| crystal | system | method | remark | electron affinity [eV] |
|---|---|---|---|---|
| ordered W₀.₅Mo₀.₅S₂ | nanosheet, in-plane ε_xx = ε_yy = +1.5% | DFT-PBEsol | - | 4.28 |
| ordered SnS₀.₅Se₀.₅ | nanosheet, uniaxial strain ε_yy = +3.2%, y in-plane and ⊥ shortest lattice vector | LAK | - | 3.12 |
| ordered W₀.₅Mo₀.₅Te₂ | nanosheet | DFT (r2SCAN) | - | 3.64 |
| indium selenide InSe | nanosheet | HSE06@PBE | - | 4.04 |
| VOBr | sheet | DFT (r2SCAN) | - | 5.30 |
| VSeTe | nanosheet, fixed MoSeTe cell | DFT-PBE | doubtful | 4.73 |
| MoSeTe | nanosheet, in-plane ε_xx = ε_yy = +1.5% | DFT-PBE | doubtful | 4.42 |
| zirconium titanium tin sulfide ZrTiSnS₆ | nanosheet, fixed ZrTiSnSe₆ cell | DFT-PBEsol | - | 5.68 |
| In2SeS | sheet | DFT (r2SCAN) | doubtful | 4.42 |
| YI3 | sheet | PW91 | - | 3.40 |
| ordered Sb₂Se₀.₅Te₂.₅ | nanosheet, in-plane ε_xx = ε_yy = +2% | RPBE | - | 4.36 |
| CrCl3 | sheet | DFT (LDA) | - | 4.93 |
| MoS2 | sheet, +1% uniaxial strain in its plane, at right angles to a shortest lattice vector | DFT-PBE | - | 4.31 |
| MoSSe | nanosheet | rSCAN | - | 4.26 |
| CdBr2 | sheet | DFT-PBE | - | 4.10 |
| Bi₃SbTe₆ | nanosheet | HSE06+D3(BJ) | - | 4.22 |